gaseous PH2 (name: phosphorus dihydride) was studied in binary-encounter-Bethe (BEB) theory on Hartree-Fock orbitals with an ωB97M-V threshold (remark: not checked against measurements), where its total electron-impact ionization cross section at 70 eV equals 4.60 Å², its total electron-impact ionization cross section at 100 eV equals 4.23 Å², its total electron-impact ionization cross section at 200 eV equals 3.09 Å², its total electron-impact ionization cross section at 500 eV equals 1.70 Å² and its total electron-impact ionization cross section at 1000 eV equals 1.00 Å².

gaseous Ti(CH2SiMe3)Cl3 (name: trichloro(trimethylsilylmethyl)titanium) was studied in binary-encounter-Bethe (BEB) theory on Hartree-Fock orbitals with an ωB97M-V threshold (remark: not checked against measurements; Hartree-Fock's electronic state may differ from DFT's), where its total electron-impact ionization cross section at 70 eV equals 25.7 Å², its total electron-impact ionization cross section at 100 eV equals 25.0 Å², its total electron-impact ionization cross section at 200 eV equals 19.6 Å², its total electron-impact ionization cross section at 500 eV equals 11.4 Å² and its total electron-impact ionization cross section at 1000 eV equals 6.88 Å².

Within binary-encounter-Bethe (BEB) theory on Hartree-Fock orbitals with an ωB97M-V threshold, gaseous CH2(SiMe3)2 (name: bis(trimethylsilyl)methane) (remark: not checked against measurements) is found to have a total electron-impact ionization cross section at 70 eV of 26.4 Å², a total electron-impact ionization cross section at 100 eV of 25.4 Å², a total electron-impact ionization cross section at 200 eV of 19.8 Å², a total electron-impact ionization cross section at 500 eV of 11.4 Å² and a total electron-impact ionization cross section at 1000 eV of 6.84 Å².

gaseous BBr3(NCMe) (name: (acetonitrile)tribromoboron) was studied in binary-encounter-Bethe (BEB) theory on Hartree-Fock orbitals with an ωB97M-V threshold (remark: not checked against measurements), where its total electron-impact ionization cross section at 70 eV equals 20.0 Å², its total electron-impact ionization cross section at 100 eV equals 18.9 Å², its total electron-impact ionization cross section at 200 eV equals 14.4 Å², its total electron-impact ionization cross section at 500 eV equals 8.19 Å² and its total electron-impact ionization cross section at 1000 eV equals 4.90 Å².

Within binary-encounter-Bethe (BEB) theory on Hartree-Fock orbitals with an ωB97M-V threshold, gaseous S2 (name: disulfur) (remark: not checked against measurements) is found to have a total electron-impact ionization cross section at 70 eV of 7.03 Å², a total electron-impact ionization cross section at 100 eV of 6.56 Å², a total electron-impact ionization cross section at 200 eV of 4.88 Å², a total electron-impact ionization cross section at 500 eV of 2.72 Å² and a total electron-impact ionization cross section at 1000 eV of 1.61 Å².

Within binary-encounter-Bethe (BEB) theory on Hartree-Fock orbitals with an ωB97M-V threshold, gaseous ScH2(NH2) (name: amidodihydridoscandium) (remark: not checked against measurements; Hartree-Fock's electronic state may differ from DFT's) is found to have a total electron-impact ionization cross section at 70 eV of 7.49 Å², a total electron-impact ionization cross section at 100 eV of 7.15 Å², a total electron-impact ionization cross section at 200 eV of 5.57 Å², a total electron-impact ionization cross section at 500 eV of 3.25 Å² and a total electron-impact ionization cross section at 1000 eV of 1.97 Å².

gaseous SiCl(OEt) (name: chloro(ethoxo)silicon) was studied in binary-encounter-Bethe (BEB) theory on Hartree-Fock orbitals with an ωB97M-V threshold (remark: not checked against measurements), where its total electron-impact ionization cross section at 70 eV equals 12.6 Å², its total electron-impact ionization cross section at 100 eV equals 12.2 Å², its total electron-impact ionization cross section at 200 eV equals 9.69 Å², its total electron-impact ionization cross section at 500 eV equals 5.66 Å² and its total electron-impact ionization cross section at 1000 eV equals 3.43 Å².

gaseous SiHClBr (name: bromochlorosilyl radical) was studied in binary-encounter-Bethe (BEB) theory on Hartree-Fock orbitals with an ωB97M-V threshold (remark: not checked against measurements), where its total electron-impact ionization cross section at 70 eV equals 10.4 Å², its total electron-impact ionization cross section at 100 eV equals 9.75 Å², its total electron-impact ionization cross section at 200 eV equals 7.32 Å², its total electron-impact ionization cross section at 500 eV equals 4.10 Å² and its total electron-impact ionization cross section at 1000 eV equals 2.44 Å².

gaseous GeH2 (name: germylene) was studied in binary-encounter-Bethe (BEB) theory on Hartree-Fock orbitals with an ωB97M-V threshold (remark: not checked against measurements), where its total electron-impact ionization cross section at 70 eV equals 4.87 Å², its total electron-impact ionization cross section at 100 eV equals 4.38 Å², its total electron-impact ionization cross section at 200 eV equals 3.10 Å², its total electron-impact ionization cross section at 500 eV equals 1.67 Å² and its total electron-impact ionization cross section at 1000 eV equals 0.977 Å².

gaseous Et2S2 (name: diethyl disulfide) was studied in binary-encounter-Bethe (BEB) theory on Hartree-Fock orbitals with an ωB97M-V threshold (remark: not checked against measurements), where its total electron-impact ionization cross section at 70 eV equals 18.2 Å², its total electron-impact ionization cross section at 100 eV equals 17.4 Å², its total electron-impact ionization cross section at 200 eV equals 13.5 Å², its total electron-impact ionization cross section at 500 eV equals 7.71 Å² and its total electron-impact ionization cross section at 1000 eV equals 4.63 Å².

Within binary-encounter-Bethe (BEB) theory on Hartree-Fock orbitals with an ωB97M-V threshold, gaseous HfCl(NMe2)3 (name: chlorotris(dimethylamido)hafnium) (remark: not checked against measurements; Hartree-Fock's electronic state may differ from DFT's) is found to have a total electron-impact ionization cross section at 70 eV of 30.8 Å², a total electron-impact ionization cross section at 100 eV of 30.0 Å², a total electron-impact ionization cross section at 200 eV of 23.8 Å², a total electron-impact ionization cross section at 500 eV of 14.0 Å² and a total electron-impact ionization cross section at 1000 eV of 8.46 Å².

gaseous AlMe2(iBu) (name: isobutyldimethylaluminium) was studied in binary-encounter-Bethe (BEB) theory on Hartree-Fock orbitals with an ωB97M-V threshold (remark: not checked against measurements), where its total electron-impact ionization cross section at 70 eV equals 19.9 Å², its total electron-impact ionization cross section at 100 eV equals 19.2 Å², its total electron-impact ionization cross section at 200 eV equals 14.9 Å², its total electron-impact ionization cross section at 500 eV equals 8.60 Å² and its total electron-impact ionization cross section at 1000 eV equals 5.17 Å².

Within binary-encounter-Bethe (BEB) theory on Hartree-Fock orbitals with an ωB97M-V threshold, gaseous SiCl3(NHMe) (name: trichloro(methylamino)silane) (remark: not checked against measurements) is found to have a total electron-impact ionization cross section at 70 eV of 16.2 Å², a total electron-impact ionization cross section at 100 eV of 15.8 Å², a total electron-impact ionization cross section at 200 eV of 12.4 Å², a total electron-impact ionization cross section at 500 eV of 7.17 Å² and a total electron-impact ionization cross section at 1000 eV of 4.32 Å².

Within binary-encounter-Bethe (BEB) theory on Hartree-Fock orbitals with an ωB97M-V threshold, gaseous Hf(SiH3)4 (name: tetrakis(silyl)hafnium) (remark: not checked against measurements; Hartree-Fock's electronic state may differ from DFT's) is found to have a total electron-impact ionization cross section at 70 eV of 23.0 Å², a total electron-impact ionization cross section at 100 eV of 21.2 Å², a total electron-impact ionization cross section at 200 eV of 15.6 Å², a total electron-impact ionization cross section at 500 eV of 8.60 Å² and a total electron-impact ionization cross section at 1000 eV of 5.08 Å².

Within binary-encounter-Bethe (BEB) theory on Hartree-Fock orbitals with an ωB97M-V threshold, gaseous SH(NEtMe) (name: (ethylmethylamido)hydridosulfur) (remark: not checked against measurements) is found to have a total electron-impact ionization cross section at 70 eV of 14.1 Å², a total electron-impact ionization cross section at 100 eV of 13.7 Å², a total electron-impact ionization cross section at 200 eV of 10.7 Å², a total electron-impact ionization cross section at 500 eV of 6.24 Å² and a total electron-impact ionization cross section at 1000 eV of 3.76 Å².

gaseous WCl5(SMe) (name: pentachloro(methanethiolato)tungsten) was studied in binary-encounter-Bethe (BEB) theory on Hartree-Fock orbitals with an ωB97M-V threshold (remark: not checked against measurements; Hartree-Fock's electronic state may differ from DFT's), where its total electron-impact ionization cross section at 70 eV equals 24.8 Å², its total electron-impact ionization cross section at 100 eV equals 24.0 Å², its total electron-impact ionization cross section at 200 eV equals 18.7 Å², its total electron-impact ionization cross section at 500 eV equals 10.8 Å² and its total electron-impact ionization cross section at 1000 eV equals 6.52 Å².

Within binary-encounter-Bethe (BEB) theory on Hartree-Fock orbitals with an ωB97M-V threshold, gaseous TeS2 (name: tellurium disulfide) (remark: not checked against measurements) is found to have a total electron-impact ionization cross section at 70 eV of 11.8 Å², a total electron-impact ionization cross section at 100 eV of 10.8 Å², a total electron-impact ionization cross section at 200 eV of 7.93 Å², a total electron-impact ionization cross section at 500 eV of 4.37 Å² and a total electron-impact ionization cross section at 1000 eV of 2.58 Å².

gaseous nBuNH2 (name: butylamine) was studied in binary-encounter-Bethe (BEB) theory on Hartree-Fock orbitals with an ωB97M-V threshold (remark: not checked against measurements), where its total electron-impact ionization cross section at 70 eV equals 13.2 Å², its total electron-impact ionization cross section at 100 eV equals 12.9 Å², its total electron-impact ionization cross section at 200 eV equals 10.3 Å², its total electron-impact ionization cross section at 500 eV equals 6.06 Å² and its total electron-impact ionization cross section at 1000 eV equals 3.68 Å².

gaseous LaOBr (name: bromooxolanthanum) was studied in binary-encounter-Bethe (BEB) theory on Hartree-Fock orbitals with an ωB97M-V threshold (remark: not checked against measurements; Hartree-Fock's electronic state may differ from DFT's), where its total electron-impact ionization cross section at 70 eV equals 11.5 Å², its total electron-impact ionization cross section at 100 eV equals 11.0 Å², its total electron-impact ionization cross section at 200 eV equals 8.55 Å², its total electron-impact ionization cross section at 500 eV equals 4.94 Å² and its total electron-impact ionization cross section at 1000 eV equals 2.97 Å².

gaseous CoCl2(NMe3) (name: dichloro(trimethylamine)cobalt) was studied in binary-encounter-Bethe (BEB) theory on Hartree-Fock orbitals with an ωB97M-V threshold (remark: not checked against measurements; Hartree-Fock's electronic state may differ from DFT's), where its total electron-impact ionization cross section at 70 eV equals 18.6 Å², its total electron-impact ionization cross section at 100 eV equals 18.4 Å², its total electron-impact ionization cross section at 200 eV equals 15.0 Å², its total electron-impact ionization cross section at 500 eV equals 9.07 Å² and its total electron-impact ionization cross section at 1000 eV equals 5.59 Å².

gaseous ReI2 (name: rhenium diiodide) was studied in binary-encounter-Bethe (BEB) theory on Hartree-Fock orbitals with an ωB97M-V threshold (remark: not checked against measurements; Hartree-Fock's electronic state may differ from DFT's), where its total electron-impact ionization cross section at 70 eV equals 15.2 Å², its total electron-impact ionization cross section at 100 eV equals 14.0 Å², its total electron-impact ionization cross section at 200 eV equals 10.4 Å², its total electron-impact ionization cross section at 500 eV equals 5.80 Å² and its total electron-impact ionization cross section at 1000 eV equals 3.45 Å².

gaseous Al(vinyl)3 (name: trivinylaluminium) was studied in binary-encounter-Bethe (BEB) theory on Hartree-Fock orbitals with an ωB97M-V threshold (remark: not checked against measurements), where its total electron-impact ionization cross section at 70 eV equals 17.5 Å², its total electron-impact ionization cross section at 100 eV equals 16.8 Å², its total electron-impact ionization cross section at 200 eV equals 13.0 Å², its total electron-impact ionization cross section at 500 eV equals 7.49 Å² and its total electron-impact ionization cross section at 1000 eV equals 4.51 Å².

gaseous MnCl(CO)5 (name: pentacarbonylchloromanganese) was studied in binary-encounter-Bethe (BEB) theory on Hartree-Fock orbitals with an ωB97M-V threshold (remark: not checked against measurements; its ionization threshold is unsure; Hartree-Fock's electronic state may differ from DFT's), where its total electron-impact ionization cross section at 70 eV equals 18.1 Å², its total electron-impact ionization cross section at 100 eV equals 18.7 Å², its total electron-impact ionization cross section at 200 eV equals 16.2 Å², its total electron-impact ionization cross section at 500 eV equals 10.2 Å² and its total electron-impact ionization cross section at 1000 eV equals 6.40 Å².

gaseous AlCl(NMe2)2 (name: chlorobis(dimethylamido)aluminium) was studied in binary-encounter-Bethe (BEB) theory on Hartree-Fock orbitals with an ωB97M-V threshold (remark: not checked against measurements), where its total electron-impact ionization cross section at 70 eV equals 20.9 Å², its total electron-impact ionization cross section at 100 eV equals 20.4 Å², its total electron-impact ionization cross section at 200 eV equals 16.1 Å², its total electron-impact ionization cross section at 500 eV equals 9.37 Å² and its total electron-impact ionization cross section at 1000 eV equals 5.66 Å².